Calculated properties

r²SCAN gives an O atom (bonded to 1 In and 2 Zn; 3.11 Å from the defect) at interstitial H (charge -1; as H on metal; nearest metals In at 1.8 Å, In at 2.1 Å, Zn at 2.9 Å, In at 3.4 Å and In at 3.5 Å) in low-density amorphous InGaZnO4 (5.53 g/cm³) (remark: such values missed their lab check; a learned potential made the glass; usually not the lowest form at this charge) a ¹⁷O quadrupolar coupling constant C_Q of 4.57 MHz and an EFG asymmetry parameter η of 0.61.

LAK on r2SCAN geometries predicts that an O atom (bonded to 2 Ga and 2 Zn; 2.91 Å from the defect) at interstitial H (charge -1; as a hydroxyl; nearest metals Ga at 2.4 Å, Zn at 2.4 Å, Ga at 2.7 Å, Ga at 2.9 Å and Ga at 2.9 Å) in Ga-Zn-O in the amorphous phase (Ga:Zn at. ratio 2:1) (remark: such values missed their lab check; a learned potential made the glass; metals trap two of the electrons, and in HSE06 such forms are almost never as stable as charge +1; includes a lasting rearrangement of the glass) has a ¹⁷O quadrupolar coupling constant C_Q of -3.44 MHz.

HSE06 on r2SCAN geometries gives an O atom (of a hydroxyl; neighbours Zn at 2.01 Å (which has 4 O), Zn at 2.08 Å (5 O), In at 2.36 Å (6 O); H at 0.970 Å; 0.97 Å from the defect) at interstitial H (charge +1; as a hydroxyl; nearest metals Zn at 2.4 Å, Zn at 2.6 Å, Zn at 2.9 Å, In at 2.9 Å and In at 3.4 Å) in amorphous 1:1:2 indium-gallium-zinc oxide (remark: such values missed their lab check; a learned potential made the glass) a ¹⁷O quadrupolar coupling constant C_Q of -6.80 MHz and an EFG asymmetry parameter η of 0.23.

LAK on r2SCAN geometries gives an O atom (bonded to 4 In; 3.84 Å from the defect) at interstitial H (charge -1; as a hydroxyl; nearest metals Zn at 2.4 Å, In at 2.6 Å, In at 2.6 Å, In at 3.0 Å and In at 3.0 Å) in amorphous 4:2:3 indium-gallium-zinc oxide (remark: such values missed their lab check; a learned potential made the glass; it may ionize in a larger cell; metals trap two of the electrons, and in HSE06 such forms are almost never as stable as charge +1; includes a lasting rearrangement of the glass) a ¹⁷O quadrupolar coupling constant C_Q of 2.45 MHz.

HSE06 on r2SCAN geometries predicts that an O atom (bonded to 1 In and 2 Ga at 1.80 to 2.24 Å) in amorphous In-Ga oxide (In:Ga = 1:1) (defect-free, quenched sample 3) (remark: such values missed their lab check; a learned potential made the glass; the sign means little, as η is near 1) has a ¹⁷O quadrupolar coupling constant C_Q of 4.61 MHz.

HSE06 on r2SCAN geometries gives an O atom (of a hydroxyl; neighbours Ga at 1.97 Å (which has 4 O), Zn at 2.09 Å (4 O), In at 2.52 Å (4 O); H at 0.999 Å; 1.0 Å from the defect) at interstitial H (charge -1; as a hydroxyl; nearest metals Ga at 2.4 Å, Zn at 2.6 Å, In at 2.7 Å, In at 2.7 Å and Zn at 3.0 Å) in amorphous 1:3:6 indium-gallium-zinc oxide (remark: such values missed their lab check; a learned potential made the glass; metals trap two of the electrons, and in HSE06 such forms are almost never as stable as charge +1; the sign means little, as η is near 1) a ¹⁷O quadrupolar coupling constant C_Q of 4.39 MHz and an EFG asymmetry parameter η of 0.92.

LAK on r2SCAN geometries predicts that an O atom (bonded to 2 In and 1 Ga at 1.83 to 2.09 Å) in amorphous In-Ga-Zn oxide (In:Ga:Zn = 4:1:1) (defect-free, quenched sample 3) (remark: such values missed their lab check; a learned potential made the glass) has a ¹⁷O quadrupolar coupling constant C_Q of 4.70 MHz.

r²SCAN gives an O atom (bonded to 1 In, 1 Ga and 2 Zn; 3.80 Å from the defect) at interstitial H (charge -1; as a hydroxyl; nearest metals Zn at 2.4 Å, Zn at 2.5 Å, In at 2.6 Å, In at 2.6 Å and In at 2.7 Å) in amorphous 2:1:3 indium-gallium-zinc oxide (remark: such values missed their lab check; a learned potential made the glass; metals trap two of the electrons, and in HSE06 such forms are almost never as stable as charge +1; includes a lasting rearrangement of the glass; the sign means little, as η is near 1) a ¹⁷O quadrupolar coupling constant C_Q of 2.03 MHz and an EFG asymmetry parameter η of 0.95.

HSE06 on r2SCAN geometries gives an O atom (bonded to 3 In and 1 Ga; to 1 In, 1 Ga and 1 Zn without the defect; 2.49 Å from the defect) at interstitial H (charge -1; as H on metal; nearest metals Ga at 1.8 Å, Zn at 1.9 Å, In at 2.0 Å, Ga at 3.3 Å and Zn at 3.7 Å) in amorphous In-Ga-Zn oxide (In:Ga:Zn = 2:2:1) (remark: such values missed their lab check; a learned potential made the glass; usually not the lowest form at this charge) a ¹⁷O quadrupolar coupling constant C_Q of -3.07 MHz.

r²SCAN predicts that an O atom (neighbours Ga at 1.98 Å (which has 4 O), In at 2.12 Å (5 O), Zn at 2.15 Å (5 O), In at 2.19 Å (6 O); 3.67 Å from the defect) at interstitial H (charge -1; as H on metal; nearest metals Ga at 1.8 Å, In at 2.0 Å, Zn at 2.5 Å, In at 3.1 Å and Ga at 3.2 Å) in amorphous In-Ga-Zn oxide (In:Ga:Zn = 2:1:1) (remark: such values missed their lab check; a learned potential made the glass; usually not the lowest form at this charge; the sign means little, as η is near 1) has a ¹⁷O quadrupolar coupling constant C_Q of 1.83 MHz and an EFG asymmetry parameter η of 0.86.